Computed values

PET-OMAD-S (machine-learned potential) gives Li$_4$PdCdPb$_2$ (space group R3m) (remark: without LO-TO splitting) a highest zone-center phonon frequency of 318 cm-1.

MACE-MPA-0 (machine-learned potential) predicts that LaRu3Si2 (space group P6/mmm) (+1.5% uniaxial strain along [0001]) (remark: without LO-TO splitting) has a highest zone-center phonon frequency of 369 cm-1.

PET-MAD-S 1.6 (machine-learned potential) gives SiSn (space group Pmma) (remark: without LO-TO splitting) a highest zone-center phonon frequency of 428 cm-1.

GFN1-xTB (tight binding) gives Al$_4$PAs$_3$ (space group R3m) (on the lattice of Ga4PAs3) (remark: without LO-TO splitting) a highest zone-center phonon frequency of 362 cm-1.